DFT results

With PBEsol, we obtain for a (100) film of FeGe$_2$ (thickness ≈ 9 Å, Si substituted for the outermost Ge) an average nearest-neighbor distance ⟨d$_{NN}$⟩ of 2.346 Å, a vertical distance between the top and bottom atoms of 7.214 Å and a substituent–host nearest-neighbor distance in the film of 2.253 Å.
With r2SCAN, we obtain for the (001) surface plane of RbInPo (space group Cmcm, #63) (d$_{slab}$ = 8.3 Å) an average nearest-neighbor distance ⟨d$_{NN}$⟩ of 3.293 Å, a film thickness measured between the outermost atomic centers of 5.766 Å and a smallest interatomic separation of 3.039 Å.
Calculations on the (11$\bar{2}$0) surface plane of FeCo$_2$Ni (space group R3m, #160) (d$_{slab}$ = 6.2 Å) with PBEsol yield an average nearest-neighbor distance ⟨d$_{NN}$⟩ of 2.369 Å, a film thickness measured between the outermost atomic centers of 4.939 Å and a smallest interatomic separation of 2.325 Å.
Calculations on the (11-20) surface of Sc2SiSe (space group R-3m) (5.7 Å film) with r2SCAN yield an average nearest-neighbor distance ⟨d$_{NN}$⟩ of 2.671 Å, a film thickness measured between the outermost atomic centers of 4.169 Å and a smallest interatomic separation of 2.586 Å.
With r2SCAN, we obtain for the (110) surface plane of V$_2$MoAu (space group P4/mmm, #123) (d$_{slab}$ = 8.8 Å) an average nearest-neighbor distance ⟨d$_{NN}$⟩ of 2.533 Å, a film thickness measured between the outermost atomic centers of 6.721 Å and a smallest interatomic separation of 2.459 Å.
With r2SCAN, we obtain for the (110) surface plane of Ti$_2$NbC$_2$N (space group I4mm, #107) (d$_{slab}$ = 13.0 Å) an average nearest-neighbor distance ⟨d$_{NN}$⟩ of 2.098 Å, a film thickness measured between the outermost atomic centers of 11.10 Å and a smallest interatomic separation of 2.002 Å.
Calculations on the (001) surface plane of AgCuF$_3$ (space group Pnma, #62) (d$_{slab}$ = 8.3 Å) with PBEsol yield an average nearest-neighbor distance ⟨d$_{NN}$⟩ of 1.986 Å, a film thickness measured between the outermost atomic centers of 7.338 Å and a smallest interatomic separation of 1.838 Å.
Calculations on the (001) surface plane of MnFe$_4$ (space group Fmmm, #69) (d$_{slab}$ = 9.9 Å) with PBEsol yield an average nearest-neighbor distance ⟨d$_{NN}$⟩ of 2.402 Å, a film thickness measured between the outermost atomic centers of 7.858 Å and a smallest interatomic separation of 2.402 Å.
With r²SCAN+D3(BJ), we obtain for a sheet of AgC$_2$S$_2$O$_6$F$_6$ (space group P$\bar{1}$, #2) (N = 2 layers) an average nearest-neighbor distance ⟨d$_{NN}$⟩ of 1.437 Å, a vertical distance between the top and bottom atoms of 18.96 Å and a mean layer spacing of 10.69 Å.
Calculations on the (001) surface plane of Ba$_3$Pd$_3$Cu (space group C2/m, #12) (d$_{slab}$ = 14.9 Å) with r2SCAN yield an average nearest-neighbor distance ⟨d$_{NN}$⟩ of 2.833 Å, a film thickness measured between the outermost atomic centers of 12.92 Å and a smallest interatomic separation of 2.544 Å.
Calculations on a sheet of PbGe$_2$Br$_6$ (space group C2/m, #12) (1 layer thick) with r²SCAN+rVV10 yield an average nearest-neighbor distance ⟨d$_{NN}$⟩ of 2.828 Å, a vertical distance between the top and bottom atoms of 3.455 Å, an a-axis lattice constant of 4.096 Å and a cell length b of 21.48 Å.
Calculations on a (110) film of CaNbRh2 (about 9 Å thick (on the ordered crystal's own axes), with Li for the outermost Ca) with PBEsol yield an average nearest-neighbor distance ⟨d$_{NN}$⟩ of 2.664 Å, a vertical distance between the top and bottom atoms of 7.099 Å and a substituent–host nearest-neighbor distance in the film of 3.167 Å.
Calculations on the (11$\bar{2}$0) surface plane of RbLiPdF$_6$ (space group P312, #149) (d$_{slab}$ = 5.2 Å) with HSE06 yield an average nearest-neighbor distance ⟨d$_{NN}$⟩ of 1.916 Å, a film thickness measured between the outermost atomic centers of 4.665 Å and a smallest interatomic separation of 1.697 Å.
Calculations on the (0001) surface plane of Sc$_4$Pt$_2$Ag (space group R$\bar{3}$m, #166) (d$_{slab}$ = 7.4 Å) with r2SCAN yield an average nearest-neighbor distance ⟨d$_{NN}$⟩ of 2.811 Å, a film thickness measured between the outermost atomic centers of 5.669 Å and a smallest interatomic separation of 2.793 Å.
Calculations on the (010) surface plane of GaAlTe$_3$ (space group Cc, #9) (d$_{slab}$ = 6.3 Å) with HSE06 yield an average nearest-neighbor distance ⟨d$_{NN}$⟩ of 2.561 Å, a film thickness measured between the outermost atomic centers of 4.437 Å and a smallest interatomic separation of 2.528 Å.
Calculations on the (10$\bar{1}$0) surface plane of Ni$_7$Cu$_2$ (space group P$\bar{6}$2m, #189) (d$_{slab}$ = 17.6 Å) with PBEsol yield an average nearest-neighbor distance ⟨d$_{NN}$⟩ of 2.371 Å, a film thickness measured between the outermost atomic centers of 15.81 Å and a smallest interatomic separation of 2.334 Å.
With r2SCAN, we obtain for the (110) surface plane of MgTi$_2$Mo (space group P4/mmm, #123) (d$_{slab}$ = 6.8 Å) an average nearest-neighbor distance ⟨d$_{NN}$⟩ of 2.691 Å, a film thickness measured between the outermost atomic centers of 4.613 Å and a smallest interatomic separation of 2.573 Å.
Calculations on the (110) surface plane of BaPdO$_3$ (space group C2/m, #12) (d$_{slab}$ = 9.7 Å) with HSE06 yield an average nearest-neighbor distance ⟨d$_{NN}$⟩ of 2.130 Å, a film thickness measured between the outermost atomic centers of 7.965 Å and a smallest interatomic separation of 1.984 Å.
With r2SCAN, we obtain for the (100) surface of Nb2Ni (space group I4/mcm) (6.2 Å film) an average nearest-neighbor distance ⟨d$_{NN}$⟩ of 2.513 Å, a film thickness measured between the outermost atomic centers of 4.521 Å and a smallest interatomic separation of 2.428 Å.
Calculations on the (100) surface of Rb2NiAs2 (space group Cmcm) (13.5 Å film) with PBEsol yield an average nearest-neighbor distance ⟨d$_{NN}$⟩ of 2.731 Å, a film thickness measured between the outermost atomic centers of 12.25 Å and a smallest interatomic separation of 2.313 Å.
Calculations on the (001) surface of AgCu2Al (space group Pmmn) (14.0 Å film) with r2SCAN yield an average nearest-neighbor distance ⟨d$_{NN}$⟩ of 2.583 Å, a film thickness measured between the outermost atomic centers of 12.48 Å and a smallest interatomic separation of 2.514 Å.
With HSE06, we obtain for the (001) surface of SrO2 (space group Immm) (9.7 Å film) an average nearest-neighbor distance ⟨d$_{NN}$⟩ of 1.813 Å, a film thickness measured between the outermost atomic centers of 7.309 Å and a smallest interatomic separation of 1.470 Å.
Calculations on the (11-20) surface of LiYbPb (space group P-6m2) (7.3 Å film) with r2SCAN yield an average nearest-neighbor distance ⟨d$_{NN}$⟩ of 2.919 Å, a film thickness measured between the outermost atomic centers of 5.693 Å and a smallest interatomic separation of 2.716 Å.
With PBEsol, we obtain for the (11$\bar{2}$0) surface plane of RuNi$_2$Cu (space group P$\bar{6}$m2, #187) (d$_{slab}$ = 5.1 Å) an average nearest-neighbor distance ⟨d$_{NN}$⟩ of 2.425 Å, a film thickness measured between the outermost atomic centers of 3.679 Å and a smallest interatomic separation of 2.414 Å.